Simulation summary

Calculations on rhombohedral Pb3CdSnTe5 in #160 (R3m-type order, 21% pairs of dissimilar atoms) with HSE (remark: doubtful: it includes the strain energy of another functional's geometry) yield an energy relative to the R3m order with 29% unlike pairs of -2.254 meV/atom. Calculations on rhombohedral Hg4Zn3Te7 in #160 (R3m-type order, 43% pairs of dissimilar atoms) with HSE (remark: doubtful: it includes the strain energy of another functional's geometry) yield an energy relative to the R3m order with 29% unlike pairs of -0.405 meV/atom. With GAM, we obtain for rhombohedral MgPb3SnTe5 in #166 (R3m-type order, 14% pairs of dissimilar atoms) (remark: doubtful: it includes the strain energy of another functional's geometry) an energy relative to the R3m order with 29% unlike pairs of 3.331 meV/atom.